Simulation summary

Ir(cod)Cp adsorbed on Ir(100) (cod: 1,5-cyclooctadiene) was studied in r2SCAN+rVV10//rev-vdW-DF2 (remark: the same calculation in rev-vdW-DF2 missed its lab check), where its formation energy (against Ir(cod)Cp(g)) equals -2.21 eV and its formation energy (against Ir(s), CH4(g) and H2(g)) equals 13.84 eV.
interstitial H near the interface of nitrided SiO2 on Si(110) (5.1 Å into the amorphous SiO2 from interface 2, bonded to 1 O at charge +1, bonded to 1 Si at charge -1, Fermi level at the VBM of Si, against H2 molecules) was studied in HSE06 (remark: one site in one model; its depth differs with its charge; not checked against measurements), where its formation energy (charge +1) equals 0.57 eV and its formation energy (charge -1) equals 2.14 eV.
Hf(NH<sub>3</sub>)I<sub>2</sub> on the Hf/N-terminated (100) surface of HfN was studied in r2SCAN+rVV10//rev-vdW-DF2 (remark: the same calculation in rev-vdW-DF2 missed its lab check), where its formation energy (against Hf(s), HI(g), NH3(g) and H2(g)) equals -5.71 eV.
Within optB88-vdW//rev-vdW-DF2, C2H5 adsorbed on Ru(0001) precovered with 9.8 O per nm² (1.02 nm² cell) (remark: the same calculation in rev-vdW-DF2 missed its lab check on clean surfaces; the layer rearranges into a higher form than its reference, and a lower one may exist) is found to have a formation energy (against CH4(g) and H2(g)) of 1.25 eV and a change in adsorption energy from the clean surface (positive if weaker) of 0.43 eV.
Within optB88-vdW//rev-vdW-DF2, CHCCHCHC adsorbed on Al/Cu-terminated η2-CuAl(001) (axes b < c < a) (remark: the same calculation in rev-vdW-DF2 missed its lab check) is found to have a formation energy (against CH4(g) and H2(g)) of 6.45 eV.
Within r2SCAN+rVV10//rev-vdW-DF2, adsorbed atomic H on Si-terminated Mo<sub>3</sub>Si(110) precovered with 11.1 × 10¹⁴ C atoms/cm² (1.35 nm² cell) (remark: the same calculation in rev-vdW-DF2 missed its lab check on clean surfaces; the surface itself rearranges; the layer rearranges into a lower form than its reference; may include a further rebuilding of the surface) is found to have a formation energy (against H2(g)) of -0.44 eV and a change in adsorption energy from the clean surface (positive if weaker) of -0.30 eV.
Al(CH3)2 adsorbed on Al/Sc-terminated Al3Sc(111) precovered with 2.5 Me-amd per nm² (2.03 nm² cell, Me-amd: N,N'-dimethylacetamidinate) was studied in optB88-vdW//rev-vdW-DF2 (remark: the same calculation in rev-vdW-DF2 missed its lab check on clean surfaces), where its formation energy (against Al(s), CH4(g) and H2(g)) equals 0.06 eV.
Within RPBE//rev-vdW-DF2, CHC on Rh(211) with 19.7 preadsorbed O atoms per nm² (1.07 nm² cell) (remark: the same calculation in rev-vdW-DF2 missed its lab check on clean surfaces; the surface itself rearranges; the layer rearranges into a higher form than its reference, and a lower one may exist; an adsorbed state may be short-lived; may include a further rebuilding of the surface) is found to have a formation energy (against CH4(g) and H2(g)) of 4.54 eV and a change in adsorption energy from the clean surface (positive if weaker) of 2.26 eV.
amorphous indium gallium zinc oxide (In:Ga:Zn = 4:1:1 in atomic ratio) with interstitial oxygen (at a site where it rests at charge 0 as a peroxide ion, with O bonded to Zn at 2.08 Å, In at 2.16 Å, and O bonded to In at 2.18 Å, In at 2.31 Å, Zn at 2.36 Å, Fermi level at the conduction band minimum, against ½O2) was studied in DD-PBE0 (remark: a learned potential made the glass; not checked against measurements, and a related check on crystals missed; one site in one model), where its formation energy (charge -2) equals -1.15 eV.
Within HSE06, an O monovacancy close to the am-SiO<sub>2</sub>/beta-Ga<sub>2</sub>O<sub>3</sub>(-201) heterointerface (1.3 Å into the amorphous SiO2 from interface 2, at a site bonded to 2 Si, Fermi level at the VBM of β-Ga2O3, against O2 molecules) (remark: one site in one model; not checked against measurements) is found to have a formation energy (charge +2) of -1.39 eV, a formation energy (charge +1) of 2.38 eV and a formation energy (charge 0) of 5.23 eV.
Within DD-PBE0, amorphous indium gallium zinc oxide (In:Ga:Zn = 1:1:2 in atomic ratio) with interstitial chlorine (at a site where it rests at charge -1 as a chloride ion, with Cl bonded to Zn at 2.34 Å, Zn at 2.38 Å, Fermi level at the conduction band minimum, against ½Cl2) (remark: a learned potential made the glass; not checked against measurements; one site in one model) is found to have a formation energy (charge -1) of -2.12 eV.
Within optB88-vdW//rev-vdW-DF2, atomic O on I-precovered Mo(110) (6.2 I/nm²) (1.12 nm² cell) (remark: the same calculation in rev-vdW-DF2 missed its lab check on clean surfaces) is found to have a formation energy (against H2O(g) and H2(g)) of -1.51 eV and a change in adsorption energy from the clean surface (positive if weaker) of 0.40 eV.
Within HISS, extra In atom at an interstitial site near the amorphous HfO<sub>2</sub>/amorphous In<sub>3</sub>GaZn<sub>2</sub>O<sub>8</sub> interface (2.3 Å into the amorphous In3GaZn2O8 from interface 1, bonded to 5 O at charge +3, bonded to 1 In + 4 O at charge +1, Fermi level at the VBM of amorphous In3GaZn2O8, against tetragonal In) (remark: one site in one model; includes a wider rearrangement of the stack; a hybrid's energy for a metal is a doubtful reference; not checked against measurements) is found to have a formation energy (charge +3) of -7.46 eV and a formation energy (charge +1) of -1.54 eV.
interstitial O near the interface of amorphous HfO2 on amorphous InGaZn4O7 (2.4 Å into the amorphous HfO2 from interface 1, bonded to 3 Hf + 1 O at charge +2, bonded to 4 Hf at charge -2, Fermi level at the VBM of amorphous InGaZn4O7, against O2 molecules) was studied in HISS (remark: one site in one model; includes a wider rearrangement of the stack; the defect moves or rebonds away from this site; not converged with the cell's size; not checked against measurements), where its formation energy (charge -1) equals 4.18 eV and its formation energy (charge -2) equals 5.96 eV.
Within r2SCAN, an O vacancy near the interface of HfO2/SiO2 on Si(001) (model 2) (4.6 Å into the amorphous HfO2 from interface 3, the second interface of SiO2 with HfO2, at a site bonded to 3 Hf, Fermi level at the VBM of Si, against O2 molecules) (remark: one site in one model; not checked against measurements) is found to have a formation energy (charge 0) of 7.02 eV.
NiCl adsorbed on Si-terminated NiSi2(111) precovered with 15.6 Si per nm² (1.15 nm² cell) was studied in optB88-vdW//rev-vdW-DF2 (remark: the same calculation in rev-vdW-DF2 missed its lab check on clean surfaces; an adsorbed state may be short-lived), where its formation energy (against Ni(s), HCl(g) and H2(g)) equals -0.99 eV and its change in adsorption energy from the clean surface (positive if weaker) equals 0.37 eV.